Calculated properties

Sr(OH)2 → Sr(OH) + OH (gas phase) by r²SCAN-D4//ωB97X-D3(BJ) (remark: not checked against measurements) -> bond strength (BDE, 0 K) 4.35 eV
rhombohedral VI3 by r²SCAN+rVV10//rev-vdW-DF2 (remark: not checked against measurements; open d shells are described poorly without a U) -> harmonic-phonon reaction free energy for formation from solid V and I2 gas (200 °C, 1 bar) -0.707 eV/atom, harmonic-phonon reaction free energy for formation from solid V and I2 gas (300 °C, 1 bar) -0.648 eV/atom, harmonic-phonon reaction free energy for formation from solid V and I2 gas (400 °C, 1 bar) -0.590 eV/atom